First-principles data

Calculations on thallium scandium telluride (TlScTe2) (space group P4/mmm, tetragonal) with DFT (LDA) yield a mean Fermi velocity of 3.664 10⁵ m/s. With DFT-PBE, we obtain for delta-niobium(III) nitride (5 GPa) a mean Fermi velocity of 8.763 10⁵ m/s. Calculations on Pb2CGe (space group R3m, rhombohedral) with SCAN (remark: doubtful) yield a mean Fermi velocity of 8.526 10⁵ m/s. With WC, we obtain for AgAu3 intermetallic (space group Pm-3m, cubic) (keeping the CuAu3 lattice) a mean Fermi velocity of 10.55 10⁵ m/s. Calculations on face-centered cubic metallic silver with WC yield a mean Fermi velocity of 14.47 10⁵ m/s, a Drude plasma energy (mean over directions) of 9.291 eV and a resistivity times mean free path, ρλ (mean over directions) of 8.390 10⁻¹⁶ Ω m². In the lab, it shows a plasma energy of 9 eV. With DFT-PBE, we obtain for PbTiCSn (space group P3m1, trigonal) (remark: doubtful) a mean Fermi velocity of 2.650 10⁵ m/s. With DFT-PBEsol, we obtain for AuAgAl intermetallic (space group R3m, rhombohedral) (keeping the AuAgIn lattice) (remark: doubtful) a mean Fermi velocity of 9.315 10⁵ m/s. Calculations on TlGaBi2 (space group P-4m2) with DFT (LDA) yield a mean Fermi velocity of 6.289 10⁵ m/s. With LDA (VWN), we obtain for lanthanum zirconium bromide (LaZrBr2) (space group R3m, rhombohedral) a mean Fermi velocity of 1.023 10⁵ m/s. With rev-vdW-DF2, we obtain for tin copper oxide (SnCuO2) (space group P4mm, tetragonal) a mean Fermi velocity of 4.338 10⁵ m/s. With DFT-r2SCAN, we obtain for L10 NiCu a mean Fermi velocity of 3.143 10⁵ m/s. With DFT-PBE, we obtain for β-TaRu (remark: doubtful) a mean Fermi velocity of 3.018 10⁵ m/s. With DFT (LDA), we obtain for D022 TaGa3 (remark: doubtful) a mean Fermi velocity of 3.730 10⁵ m/s. With PW91, we obtain for 4H-gold (uniaxial [0001] strain of +1.5%) a mean Fermi velocity of 13.11 10⁵ m/s. Calculations on cadmium tin sulfide (CdSnS2) (space group P4mm, tetragonal) with DFT (LDA) yield a mean Fermi velocity of 3.877 10⁵ m/s. Calculations on CsCl-type MgPd (space group Pm-3m) with DFT-PBEsol (remark: doubtful) yield a mean Fermi velocity of 6.096 10⁵ m/s. Calculations on 1T-platinum(IV) selenide with PBE+D3(BJ) (remark: doubtful) yield a mean Fermi velocity of 3.783 10⁵ m/s. With PW91, we obtain for AuNiSeTe (space group R3m, rhombohedral) (12 GPa) a mean Fermi velocity of 5.980 10⁵ m/s. With DFT (LDA), we obtain for IrPt2 intermetallic (space group Immm, orthorhombic) (biaxially strained by +3% in the (001) plane) a mean Fermi velocity of 3.397 10⁵ m/s. Calculations on NaHg3 intermetallic (space group Pm-3m, cubic) with DFT-PBEsol (remark: doubtful) yield a mean Fermi velocity of 9.865 10⁵ m/s. With DFT-PBEsol, we obtain for palladium indium silicide (PdInSi) (space group I4mm, tetragonal) (remark: doubtful) a mean Fermi velocity of 9.122 10⁵ m/s. With PBE+D3(BJ), we obtain for tantalum diarsenide (TaAs2) (space group I4/mmm, tetragonal) (keeping the WAs2 lattice) (remark: doubtful) a mean Fermi velocity of 5.180 10⁵ m/s. With DFT-PBEsol, we obtain for InGaNSb (space group P3m1, trigonal) (keeping the InAlNSb lattice) (remark: doubtful) a mean Fermi velocity of 4.394 10⁵ m/s. With DFT-PBEsol, we obtain for hafnium titanium nitride (HfTiN2) (space group P-6m2, hexagonal) (remark: doubtful) a mean Fermi velocity of 4.235 10⁵ m/s. Calculations on nickeline (nickel monoarsenide) (space group P6_3/mmc, hexagonal) (uniaxial [11-20] strain of +1.5%) with DFT-PBE (remark: doubtful) yield a mean Fermi velocity of 5.225 10⁵ m/s. With DFT (LDA), we obtain for LiGa3 (space group Pm-3m) (remark: doubtful) a mean Fermi velocity of 13.01 10⁵ m/s. Calculations on SiAl2 (space group P-3m1, trigonal) (keeping the GaAl2 lattice) with DFT (LDA) (remark: doubtful) yield a mean Fermi velocity of 12.27 10⁵ m/s. Calculations on Cu2CoAg intermetallic (space group Pmmm, orthorhombic) with DFT-PBE (remark: doubtful) yield a mean Fermi velocity of 2.546 10⁵ m/s and a largest spin moment on one atom of 1.571 μB. Calculations on calcium digermanide (CaGe2) (space group Cmmm, orthorhombic) with DFT-PBE (remark: doubtful) yield a mean Fermi velocity of 7.439 10⁵ m/s. With DFT (LDA), we obtain for CuPt (space group P4/mmm) (at 3 GPa) a mean Fermi velocity of 4.057 10⁵ m/s. With DFT-PBEsol, we obtain for full-Heusler FeCo2Ge a mean Fermi velocity of 2.659 10⁵ m/s and a largest spin moment on one atom of 2.742 μB. Calculations on LiIn (space group Pm-3m) with DFT-r2SCAN yield a mean Fermi velocity of 12.86 10⁵ m/s and an energy relative to the Fd-3m structure of 18.42 meV/atom.